Calculations on an unsaturated bond on a Ge atom bonded to three other Ge atoms, close to the interface of GeO$_2$ on Ge(111) (0.8 Å into the Ge from interface 2) with r²SCAN (remark: one site in one model; the same calculation in HSE06 failed its lab check on Si and SiC) yield a U_eff = E(q+1) + E(q−1) − 2E(q) at q = 0 of 0.36 eV.
With PBEsol, we obtain for Pca2₁ Hf$_{0.5}$Zr$_{0.5}$O$_2$ with 12.5% Y on cation sites, compensated by vacancies on 3.12% of O sites ((001) film at +2% biaxial strain, one quasi-random Hf14Zr14Y4O62 cell, uniform polarization reversal with oxygen crossing the cation planes, through Pbcm) (remark: not checked against measurements) a switching barrier E$_b$ of 169.2 meV per formula unit, an energy of the switched state relative to the initial state, with the dopant sites unchanged of 19.6 meV per formula unit and a ½ΔP on switching, c-axis component of 70.1 μC cm⁻².
With optB88-vdW//rev-vdW-DF2, we obtain for HCN* → CN* + H* on Ir(111) at a CN precoverage of 6.8 nm⁻² (1.03 nm² cell) (remark: the same calculation in rev-vdW-DF2 missed its lab check on clean surfaces' barriers; the barrier may be too high, as the path starts above the reactants' lowest state; the layer rearranges into a higher form than its reference, and a lower one may exist; the search may have missed a lower arrangement of the layer) an activation energy from the adsorbed reactant of 1.87 eV, an E$_{TS}$ relative to the gas-phase reactant of 0.39 eV and a change in apparent activation energy relative to the clean surface, both measured from the gas phase of 0.57 eV.
With r2SCAN+rVV10//rev-vdW-DF2, we obtain for the reaction CH3CH(CH3)OH* → CH3C(CH3)OH* + H* on Rh(111) precovered with 1.9 (EtCp) per nm² (1.57 nm² cell) (remark: the same calculation in rev-vdW-DF2 missed its lab check on clean surfaces' barriers; any barrier to entering the layer is left out; the slab's lower magnetic state isn't used) an E$_{TS}$ relative to the gas-phase reactant of 0.04 eV.
With DD-r2SCAN, we obtain for an iron substitutional on hafnium ($\mathrm{Fe_{Hf}}$) in HfO$_4$Si in I4$_1$/amd (net spin 7 μB at charge +1 and 6 μB at charge 0, in a metastable form at charge +1) (remark: the spin is unsure; such values missed their lab check) a photon energy of vertical emission on electron capture at charge +1, if radiative of 6.11 eV and an optical ionization energy (vertical) for hole detrapping from charge +1 of 2.48 eV.
Calculations on the oxygen-hafnium pair ($\mathrm{O_{i}}$–$\mathrm{Hf_{La}}$) in hexagonal La$_2$O$_3$ in P-3m1 (charge 0, spin 1/2, about Cs symmetry, nucleus: O with 1 O at 2.13 Å and 5 La at 2.42 to 2.97 Å, with the most spin) with PBEsol on HSE06 geometries (remark: this charge is never the stable one) yield an isotropic hyperfine interaction with the oxygen-17 nucleus of -75.1 MHz, a uniaxial hyperfine constant b of the oxygen-17 nucleus (A∥ = a + 2b) of -65.6 MHz, a C$_Q$(¹⁷O) of -6.53 MHz and a net unpaired spin inside the atomic Voronoi polyhedron of 0.441 electrons.
With rev-vdW-DF2, we obtain for AlMe2(OiPr) adsorbed on bare TiN(111), ending in Ti (coverage 1.08 per nm², intact) (remark: the same calculation in r2SCAN+rVV10 missed its lab check; the program warned about an electronic state; may include a change of the slab's magnetic state; counts from the monomer, though the vapour can be largely dimers; at best metastable, as a reacted form is lower in r2SCAN+rVV10) an E$_{ads}$ (negative for stable adsorption) of -2.90 eV.
Calculations on 2H-WSe$_2$:Hf (P63/mmc, [Hf] = 6.7×10²⁰ cm⁻³, 4.17% of W sites) (bulk layered crystal, periodic array of neutral dopants, at the undoped r2SCAN+rVV10 lattice, no spin-orbit coupling) with r2SCAN on r2SCAN+rVV10 geometries (remark: the same calculation in HSE06 missed its lab check; the sampled k-points may miss some valleys) yield an optical effective mass for the same hole doping modelled by a uniform neutralising background instead of dopants of 0.874 m_e and a bare plasma frequency ω$_p$ of the pristine host at equal hole density in a uniform neutralising background of 1.46 eV.
With r2SCAN on HSE06 geometries, we obtain for an interstitial tantalum atom ($\mathrm{Ta_{i}}$) in AsGa (charge +2, spin 3/2, about Td symmetry, nucleus: Ga with 4 As at 2.45 to 2.46 Å, 8.39 Å from the atom with the most spin, mean of 24 alike) a net unpaired spin inside the atomic Voronoi polyhedron of 0.002 electrons.
Calculations on the band of the scissor of OH2 bonded to La (one mode per cell) at the reacting site after the step La-O-H* + Hf(NMe2)4 → La-O-Hf(NMe2)3* + HNMe2 (earlier: LaCp3 binds at O-H and loses Cp as CpH, then H2O replaces the grafted group's Cp with OH, releasing CpH (twice)) on α-cristobalite SiO$_2$(101) with a single-silanol density of 4.9 nm⁻² (1.6 nm² cell) with r2SCAN+rVV10 (remark: not checked against measurements; other bonds also changed, which the equation doesn't show; the product may have lower forms) yield an infrared band strength per cell for out-of-plane polarisation of 6.7 km/mol.
With HSE06, we obtain for a zinc substitutional on silicon ($\mathrm{Zn_{Si}}$) in 3C-CSi in F-43m (3C polytype, charge -1, spin 1/2, about C3v symmetry, nucleus: C with 3 Si at 1.82 to 1.84 Å and 1 Zn at 2.01 Å, 3.36 Å from the atom with the most spin, mean of 3 alike) an isotropic ¹³C hyperfine coupling constant of 5.23 MHz, an axial component b of the carbon-13 hyperfine tensor (A∥ = a + 2b) of 5.03 MHz, a net unpaired spin inside the atomic Voronoi polyhedron of 0.046 electrons, a site-projected net spin of s character (PAW sphere) of 0.002 electrons and a p-projected spin magnetization within the atom's PAW sphere of 0.026 electrons.
Calculations on SiH$_2$Cl$_2$* on Ni/Si-terminated NiSi(111) precovered with 1.7 CH$_2$CHCH$_2$/nm² (1.16 nm² cell) with r2SCAN+rVV10//rev-vdW-DF2 (remark: the same calculation in rev-vdW-DF2 missed its lab check on clean surfaces) yield an adsorption energy (negative values indicate binding) of -0.44 eV and a weakening of adsorption relative to the clean surface (positive if weaker) of -0.02 eV.
With PBEsol on r2SCAN geometries, we obtain for substitutional phosphorus on an tantalum site in a-Ni$_{50}$Ta$_{50}$ (mean over sites) (remark: not checked against measurements; a learned potential made the glass; only 2 sites gave a value) a site-substitution energy against elemental bulk P and Ta of -1.43 eV.
With LDA on PBEsol geometries, we obtain for randomly placed Mg atoms on Cu sites in Cu in Fm-3m (12.0 per 100 lattice sites) a Fermi-level DOS per atom of 0.29 states/(eV atom).
With RPBE on r2SCAN geometries, we obtain for a zinc substitutional on tantalum ($\mathrm{Zn_{Ta}}$) in NTa in P-6m2 (rich limits set by the pure elements or spontaneous vacancies, ignoring other compounds) (remark: not checked against measurements) a defect formation energy of dissolved Zn, Ta-rich chemical potentials, bulk Zn reference of 3.83 eV and a defect formation energy of dissolved Zn, N-rich chemical potentials, bulk Zn reference of 1.94 eV.
With ωB97M-V/C-PCM//B3LYP-D4, we obtain for the aqueous oxidation of the Si-Ge bond of SiH2-Ge on an edge of a ten-atom cage cut from silicon and capped with H, as on a (100) face, with Si elsewhere (a cluster model of SiGe) by HO2⁻ (3 further explicit waters, etchant at 1 mol/L, multistep oxidation) (remark: this method missed its lab check) a complexation free energy at 25 °C (reactant complex minus separated reactants) of 28.2 kJ/mol, a first transition-state free energy referenced to the reactants at infinite separation (silicon–oxygen bond formation, 25 °C) of 30.8 kJ/mol, a ΔG(separated reactants → intermediate adduct) at 25 °C of -3.6 kJ/mol, a relative Gibbs energy of TS2 at 25 °C (forming Ge–O, breaking Si–Ge and O–O, separated reactants = 0) of 40.3 kJ/mol and a Gibbs energy ΔG of the post-reactive complex relative to the reactants at infinite separation (25 °C) of -382.9 kJ/mol.